formula; space group; theory; result
C24H26Cr; P-1, no. 2; r2SCAN+rVV10; "⟨V_Bader⟩(Cr) 13.0 Å³; ⟨V_Bader⟩(C) 10.3 Å³; ⟨V_Bader⟩(H) 7.1 Å³"
Hf2ZrAu; P4/mmm; r2SCAN; "⟨V_Bader⟩(Hf) 20.1 Å³; ⟨V_Bader⟩(Zr) 19.0 Å³; ⟨V_Bader⟩(Au) 24.6 Å³"
IrRh4Nb5; P4/mmm, no. 123; r2SCAN; "⟨V_Bader⟩(Nb) 13.4 Å³; ⟨V_Bader⟩(Rh) 17.7 Å³; ⟨V_Bader⟩(Ir) 18.9 Å³"
Sn2ZnAgBa2; P-6m2, no. 187; r2SCAN; "⟨V_Bader⟩(Ba) 30.3 Å³; ⟨V_Bader⟩(Ag) 29.2 Å³; ⟨V_Bader⟩(Zn) 25.2 Å³; ⟨V_Bader⟩(Sn) 40.0 Å³"
Pd5ScP; P4/mmm, no. 123; r2SCAN; "⟨V_Bader⟩(Sc) 9.8 Å³; ⟨V_Bader⟩(Pd) 17.0 Å³; ⟨V_Bader⟩(P) 12.7 Å³"
Mn4LaB4; P2/c, no. 13; r2SCAN; "⟨V_Bader⟩(La) 19.8 Å³; ⟨V_Bader⟩(Mn) 10.6 Å³; ⟨V_Bader⟩(B) 10.8 Å³"
OsNaO3; R3, no. 146; r2SCAN; "⟨V_Bader⟩(Na) 8.8 Å³; ⟨V_Bader⟩(Os) 16.5 Å³; ⟨V_Bader⟩(O) 18.9 Å³"
CaCo5P3; Cmcm; r2SCAN; "⟨V_Bader⟩(Ca) 12.7 Å³; ⟨V_Bader⟩(Co) 11.0 Å³; ⟨V_Bader⟩(P) 15.4 Å³"
Sc8MnGa2; Immm; r2SCAN; "⟨V_Bader⟩(Sc) 15.7 Å³; ⟨V_Bader⟩(Mn) 37.9 Å³; ⟨V_Bader⟩(Ga) 37.0 Å³"
Pd2ScLa2; P4/mbm, no. 127; r2SCAN; "⟨V_Bader⟩(La) 24.0 Å³; ⟨V_Bader⟩(Sc) 20.3 Å³; ⟨V_Bader⟩(Pd) 28.8 Å³"
FeMnTaSi; F-43m, no. 216; r2SCAN; "⟨V_Bader⟩(Ta) 12.5 Å³; ⟨V_Bader⟩(Mn) 11.3 Å³; ⟨V_Bader⟩(Fe) 11.8 Å³; ⟨V_Bader⟩(Si) 13.0 Å³"
GaZnAu2Sc4; R-3m, no. 166; r2SCAN; "⟨V_Bader⟩(Sc) 11.5 Å³; ⟨V_Bader⟩(Au) 30.0 Å³; ⟨V_Bader⟩(Zn) 21.4 Å³; ⟨V_Bader⟩(Ga) 25.3 Å³"
Mg3PN; Pm-3m; r2SCAN; "⟨V_Bader⟩(Mg) 5.5 Å³; ⟨V_Bader⟩(P) 36.3 Å³; ⟨V_Bader⟩(N) 18.8 Å³"
VAgTeO5; P21/c, no. 14; r2SCAN; "⟨V_Bader⟩(Ag) 18.1 Å³; ⟨V_Bader⟩(V) 7.6 Å³; ⟨V_Bader⟩(Te) 15.5 Å³; ⟨V_Bader⟩(O) 14.0 Å³"
GaCu3Sc4; R-3m, no. 166; r2SCAN; "⟨V_Bader⟩(Sc) 11.7 Å³; ⟨V_Bader⟩(Cu) 22.4 Å³; ⟨V_Bader⟩(Ga) 25.2 Å³"
Al9Pt3Ca2; C2/c, no. 15; r2SCAN; "⟨V_Bader⟩(Ca) 13.0 Å³; ⟨V_Bader⟩(Pt) 38.5 Å³; ⟨V_Bader⟩(Al) 10.6 Å³"
K3LuB2O6; Pnnm, no. 58; r2SCAN; "⟨V_Bader⟩(K) 18.9 Å³; ⟨V_Bader⟩(Lu) 11.8 Å³; ⟨V_Bader⟩(B) 1.8 Å³; ⟨V_Bader⟩(O) 16.5 Å³"
U2PaLiS4; P2/m, no. 10; r2SCAN; "⟨V_Bader⟩(Li) 3.8 Å³; ⟨V_Bader⟩(Pa) 20.7 Å³; ⟨V_Bader⟩(U) 21.4 Å³; ⟨V_Bader⟩(S) 25.3 Å³"
PtCoLa2; Amm2, no. 38; r2SCAN; "⟨V_Bader⟩(La) 23.2 Å³; ⟨V_Bader⟩(Co) 22.1 Å³; ⟨V_Bader⟩(Pt) 28.2 Å³"
Nb3TeI6Br; P3m1, no. 156; r2SCAN+rVV10; "⟨V_Bader⟩(Nb) 15.7 Å³; ⟨V_Bader⟩(Te) 34.0 Å³; ⟨V_Bader⟩(I) 39.0 Å³; ⟨V_Bader⟩(Br) 33.0 Å³"
V2ZnO6; P-1, no. 2; r2SCAN; "⟨V_Bader⟩(Zn) 8.4 Å³; ⟨V_Bader⟩(V) 6.9 Å³; ⟨V_Bader⟩(O) 13.0 Å³"
Dy2NdTl3Te6; C2/m, no. 12; r2SCAN+rVV10; "⟨V_Bader⟩(Tl) 31.9 Å³; ⟨V_Bader⟩(Nd) 21.4 Å³; ⟨V_Bader⟩(Dy) 18.1 Å³; ⟨V_Bader⟩(Te) 43.6 Å³"
Bi2MnSe4; C2/m; r2SCAN+rVV10; "⟨V_Bader⟩(Bi) 24.4 Å³; ⟨V_Bader⟩(Mn) 12.7 Å³; ⟨V_Bader⟩(Se) 30.8 Å³"
Au5Cu4Pd2; P-1, no. 2; r2SCAN; "⟨V_Bader⟩(Pd) 15.5 Å³; ⟨V_Bader⟩(Cu) 11.3 Å³; ⟨V_Bader⟩(Au) 17.7 Å³"